ordered TiSe0.5S0.5 (space group No. 44), +1.5% biaxial strain in the (100) plane
functional: PET-OMAD-S (machine-learned potential)
V/N: 15.7 Å^3/atom

Sc2GeSiO7 (space group No. 8), +3% biaxial strain in the (001) plane
functional: MACE-MPA-0+D3(BJ) (machine-learned potential)
V/N: 12.5 Å^3/atom

Cr3SnP (space group P-421m)
functional: PET-OMat-S (machine-learned potential)
V/N: 15.6 Å^3/atom

Li4FeTe3O12 (space group No. 3)
functional: PBE+U
V/N: 11.3 Å^3/atom